## nickel germanide NiGe2 (Fm-3m)
HISS results
highest Γ-point phonon frequency of the simulation cell: 249.4 cm-1

## rubidium manganese iodide Rb2MnI4 (I4/mmm), ε_biax = -2.25% in the (001) plane, all other strains zero
hybrid DFT (HSE06) results
highest Γ-point phonon frequency of the simulation cell: 163.7 cm-1
maximum spin magnetic moment on a single atom: 4.636 μB
E(ε) − E(0): 4.489 meV per atom
average in-plane normal stress (+ tensile, − compressive): -0.773 GPa

## Ca4MgTe3S2 (Imm2)
hybrid DFT (HSE06) results
highest Γ-point phonon frequency of the simulation cell: 291.6 cm-1

## Na2YBiTeSe3 (Pm)
DFT (r2SCAN) results
highest Γ-point phonon frequency of the simulation cell: 192.3 cm-1
mixing enthalpy with respect to P2/m Na2YBiSe4 and P2/m Na2YBiTe4: 6.855 meV per atom